compound	system	theory	remark	principal ¹⁷O hyperfine value (smallest in size) [MHz]	principal ¹⁷O hyperfine value (middle in size) [MHz]	principal ¹⁷O hyperfine value (largest in size) [MHz]	core-polarization part of the isotropic ¹⁷O hyperfine coupling [MHz]
m-hafnium(IV) oxide	barium at the hafnium position complexed with sulfur at the oxygen position, charge -1, spin 1/2, on the O site with 3 Hf at a mean 2.08 Å, about C1 symmetry, nucleus: O with 3 Hf at 2.10 to 2.15 Å, 2.54 Å from the atom with the most spin	HSE06 hybrid DFT	this charge is never the stable one	-5.96	-6.28	-28.7	6.03